{"formula": "homoepitaxial growth of Pd on Pd(100) at 370 K with a flux of 0.003 ML s⁻¹", "xc": "VASP (PBE)", "terrace diffusion barrier [eV]": 0.737, "barrier for diffusion down a step [eV]": 0.901, "log10 of the number of islands per cm²": 12.50, "share of the seed surface remaining bare after 1 ML of growth [%]": 31.8, "fraction of atoms exchanged into the seed layer [%]": 0.0}